Simulation summary

At the PBEsol level, CsClF (110) in I4/mmm (12.0 Å film) shows a γ_surf of 0.10 J/m².
At the HSE06 level, Rh4CoGa5 (110) in P4/mmm (8.4 Å film) (remark: doubtful: it includes the strain energy of another functional's geometry) shows a γ_surf of 1.45 J/m².
At the r2SCAN level, the (110) surface of B2 TiRu in Pm-3m (6.5 Å film) shows a γ_surf of 2.82 J/m².
According to r²SCAN+SOC, a niobium atom occupying a tantalum lattice site (site 1 of 3) in Ta2S3 in P6322 (1 in 24) has an electronic DOS in a window of about ±0.4 eV centered on the Fermi energy of 0.440 states/eV per atom.
At the HSE06 level, TiVC (110) in I41md (8.5 Å film) shows a computed bandgap energy of 0.00 eV.
According to r2SCAN, a germanium atom occupying a silicon lattice site in LaAu6Si2 in P4/mmm (1 in 8) has an electronic DOS in a window of about ±0.4 eV centered on the Fermi energy of 0.343 states/eV per atom.
At the vdW-DF-cx level, the (100) surface of In4GaAsSb4 in I-4m2 (9.0 Å film) shows a valence band maximum below the vacuum level of 4.50 eV.
At the HSE06 level, ordered Cd0.75Mg0.25S in Cm shows a computed bandgap energy of 2.53 eV.
At the PET-OMat-S (machine-learned potential) level, Sc4Pd2Ag in R-3m shows a volume of 20.7 Å^3/atom.
According to HSE06, V4ZnGeC2 (11-20) in P-6m2 (7.3 Å film) has a work function of 3.86 eV.
According to PBEsol, Pb5SSe3Te (010) in Cm (4.3 Å film) has a valence band maximum below the vacuum level of 4.64 eV.
According to HSE03, W4AlSe8 (001) in F-43m (5.1 Å film) has a computed bandgap energy of 0.00 eV.